Computed values

| Compound | Space group | Case | Method | Remark | Result |
|---|---|---|---|---|---|
| Sr2PdPt3Sb4 | P-4m2, no. 115 | neutral antimony-on-strontium antisite, 30-atom supercell, elemental reference states | TM | doubtful: it includes the strain energy of another functional's geometry | defect formation enthalpy ΔHf 2.61 eV |
| Mg3Ga | - | (111) film, about 12 Å thick | SCAN+rVV10 | - | vacuum work function 3.89 eV |
| CaRh2B2 | Fddd, no. 70 | (010) surface, 9.2 Å thick layer | rMS-RPBEl | - | D(E) averaged from about 0.2 eV below to about 0.2 eV above EF 0.371 states/eV per atom |
| W2S3Te | P2/m | sheet, 1 layer | TASK | doubtful | orientationally averaged effective hole mass (harmonic average) 2.358 mₑ |
| Ta2NbO6 | P4_2/mnm, no. 136 | (001) surface, 13.0 Å thick layer | r²SCAN | - | mean nearest-neighbour distance 1.979 angstrom; slab thickness between the outermost nuclei 11.74 angstrom; shortest interatomic distance 1.937 angstrom |
| CaNiPN | - | (100) thin film, approximately 7 Å thick, indexed in the unit cell of the ordered structure | GGA-PBEsol | - | D(E) averaged from about 0.2 eV below to about 0.2 eV above EF 0.435 states/eV per atom |
| Au2SnSb | R3m, no. 160 | - | HSE | - | calculated bandgap energy 0.00 eV |
| MgIn2Se4 | Fd-3m | neutral Mg vacancy, 28-atom cell, from the pure elements | HSE | doubtful: it includes the strain energy of another functional's geometry | defect formation enthalpy ΔHf 5.16 eV |
| Ta2Nb7 | C2/m | Hf substituting for Nb (site 1 of 4), 1 in 28 | r²SCAN | - | lattice parameter along the a axis 13.67 angstrom; lattice parameter b 4.690 angstrom; c 5.477 angstrom; average nearest-neighbor distance at the 8-coordinate dopant site 2.933 angstrom; change in cell volume per atom 0.560 % |
| Mg3Sc2SiO8 | Cm, no. 8 | neutral magnesium-on-scandium antisite (site 1 of 2), 28-atom supercell, elemental reference states | N12 | doubtful: it includes the strain energy of another functional's geometry | defect formation enthalpy ΔHf 4.82 eV |
| V4ZnAlC2 | P-6m2, no. 187 | (11-20) surface, 5.8 Å thick layer | r2SCAN+D3(BJ) | - | calculated bandgap energy 0.00 eV |
| La2NiPtO6 | C2/m, no. 12 | - | GGA-PBEsol | not the ground state | highest spin moment of any atom 1.436 μB |
| ordered Sr0.5Ca2.5IrO6 | P1, no. 1 | - | GGA-PBEsol | doubtful | formation energy per atom -2.19 eV per atom |
| Zn3GeSb4 | I-42m, no. 121 | neutral interstitial zinc, 32-site supercell | r2SCAN+SOC | - | D(E) averaged from about 0.4 eV below to about 0.4 eV above EF 0.360 states/eV per atom |
| Ca4S3 | R-3m, no. 166 | - | DFT-LDA | doubtful: it includes the strain energy of another functional's geometry | formation energy per atom -1.97 eV per atom |
| La2Zr3Zn2 | R3m, no. 160 | (11-20) surface, 10.2 Å thick layer | GGA-PBEsol | - | vacuum work function 3.24 eV |
| CdSn4Te5 | I4, no. 79 | (110) surface, 13.9 Å thick layer | HSE12s | doubtful: this k-mesh is coarse for a metal | E_vac − E_VBM 4.52 eV |
| AlB5N6 | P3m1 | Si substituting for B (site 3 of 5), 5% Si | GW (G0W0 from HSE06) | doubtful | calculated largest gap near EF 1.542 eV |
| InGa2BP4 | Pm, no. 6 | - | HSE | - | volume per atom 19.0 Å3/atom |
| NiSn2 | Pnma, no. 62 | - | OFR2 | - | D(E) averaged from about 0.4 eV below to about 0.4 eV above EF 0.492 states/eV per atom |
| AuBiAs | P2_13, no. 198 | - | GGA-PBEsol | - | softest optical mode frequency at q = 0 (negative if unstable) 36.00 1/cm |
| MoPt2Ag | P4/mmm, no. 123 | (110) surface, 7.9 Å thick layer | GGA-PBEsol | - | D(E) averaged from about 0.2 eV below to about 0.2 eV above EF 0.761 states/eV per atom |
| cubic BaMoO3 | - | - | PBEsol+DMFT | - | maximum PM-phase persistent d-shell moment 0.477 μB; largest instantaneous d-shell moment m_inst 1.791 μB |
| Sn5BiSb4 | Fmmm, no. 69 | indium substituting for tin (next to 1 Bi and 5 Sb), 1 in every 15 substituted | DFT-LDA | - | D(E) averaged from about 0.4 eV below to about 0.4 eV above EF 0.524 states/eV per atom |